First-principles data

At the PBEsol level, NiPdIn4 in P4/mmm shows a compression modulus of 92 GPa.
According to MACE-MPA-0 (machine-learned potential), BaCa₂Zn in P4/mmm, tetragonal has a compression modulus of 19 GPa.
According to PET-OMat-S (machine-learned potential), AgCu₂Sn in Amm2, orthorhombic has a compression modulus of 93 GPa.
At the PBEsol level, Na₂AcLuTe₄ in P2/m, monoclinic shows a compression modulus of 30 GPa.
According to PET-OMat-S (machine-learned potential), V₃W₅ in Im3̄m, cubic has a compression modulus of 254 GPa.
According to PBEsol, Sr₃PbS₄ in P4/mmm, tetragonal has a compression modulus of 55 GPa.
At the PBEsol level, TiNiCu in Cmcm, orthorhombic shows a compression modulus of 165 GPa.
At the PBEsol level, HfTaSi₂CGe₃ in Cm, monoclinic shows a compression modulus of 107 GPa.